First-principles data

Task: estimate the GGA-PBE result for the (11-20) surface of TaNb3N4 (P-6m2, no. 187) (6.0 Å slab).
Answer: work function 3.86 eV

Task: estimate the GGA-PBEsol result for the (11-20) surface of CoCu (P-6m2) (3.7 Å film).
Answer: work function 4.61 eV

Task: estimate the LDA result for the (11-20) surface of CoAl3 (R-3m) (8.4 Å film) (remark: doubtful).
Answer: work function 4.04 eV

Task: estimate the PW91 result for the (001) surface of Ni3Sn2 (Pnma) (4.1 Å film).
Answer: work function 4.34 eV

Task: estimate the r²SCAN result for the (001) surface of bcc indium metal (11.4 Å slab).
Answer: work function 3.87 eV
Measurements on In (tetragonal, In type, I4/mmm) find a work function of 4.08 eV.

Q: What does GGA-PBEsol give for the (100) surface of FeB-type titanium monosilicide (Pnma, no. 62) (6.5 Å slab)?
A: The work function is 3.01 eV.

Task: estimate the r²SCAN result for the (001) surface of thorium digermanide (ThGe2) (Cmcm, no. 63) (6.0 Å slab).
Answer: work function 3.55 eV

Q: What does r²SCAN give for the (001) surface of B20 chromium monosilicide (9.1 Å slab) (remark: doubtful)?
A: The work function is 4.40 eV.
In the lab, CrSi (P213) shows a work function of 3.47 eV (298 K).